crystal  system  method  remark  result
nitrogen substituting for oxygen in amorphous InGaZnO4 with a low density of 4.75 g/cm³  at an O site originally bonded to In at 2.11 Å, In at 2.14 Å, In at 2.26 Å  HISS  a learned potential made the glass; not checked against measurements, and a related check on crystals missed; a single hole may be bound too weakly; one site in one model  effective U parameter (correlation energy) 0.91 eV
interstitial H near the interface of SiO2 on the polar faces of 4H-SiC (model 3)  5.0 Å into the 4H-SiC from interface 1, the Si face, (0001), of 4H-SiC against SiO2, bonded to 1 C + 1 Si at charge +1, bonded to 4 Si at charge -1  TASK  one site in one model; its depth differs with its charge; the same calculation in HSE06 missed its lab check  effective U for charge state 0 -1.76 eV